{"formula": "P on Si's site with added H near the interface of nitrided SiO2 on the polar faces of 4H-SiC", "case": "0.7 Å into the 4H-SiC from interface 1, the Si face, (0001), of 4H-SiC against nitrided SiO2", "xc": "DFT-r2SCAN", "remark": "one site in one model; shallow levels aren't counted", "favoured charge state with the Fermi energy at the 4H-SiC VBM [e]": 2, "stable charge state for EF at the 4H-SiC conduction band minimum [e]": 0.00}
{"formula": "interstitially incorporated C close to where the Al2O3 film meets the 4H-SiC(0001) substrate", "case": "2.8 Å into the amorphous Al2O3 from interface 1, the Si face, (0001), of 4H-SiC against Al2O3, bonded to 1 Al + 2 O at charge +2, bonded to 2 Al + 1 H + 1 O at charge -2", "xc": "DFT-HSE06", "remark": "one site in one model; shallow levels aren't counted; its rebonding leaves an atom further out short of a bond; the defect moves or rebonds away from this site; its depth differs with its charge", "favoured charge state with the Fermi energy at the 4H-SiC VBM [e]": 2, "stable charge state for EF at the 4H-SiC conduction band minimum [e]": -2}